DFT results

* NaCl-type RbH: a calculation of effective masses (r2SCAN on HSE06's structure, without spin-orbit coupling) hole effective mass in the lightest direction 1.13 m₀, effective hole mass m_h* along the direction of largest mass 1.13 m₀, splitting between the top two valence bands at the VBM 3.00 eV, smallest splitting between the lowest and next conduction bands near the conduction band minimum 3.21 eV, minimum energy spacing between the highest and second-highest valence bands near the band edge 3.00 eV
* ScZrTe4I [Pmm2, No. 25]: r2SCAN+rVV10 bandwidth of hyperbolic dispersion 0.00 eV, CIELAB chroma 7, lightness index L* 64, a* (CIE 1976 L*a*b*) 3, b* -6, solar absorptance α_s (flat surface) 64 %
* Y3Pd2Pt4In3 [P-3m1]: r²SCAN formation energy -0.97 eV atom⁻¹
* Zn3PoBr4 [Cm, No. 8]: perturbation theory for the dielectric response (r2SCAN) electronic dielectric constant used for the polaron calculation 4.51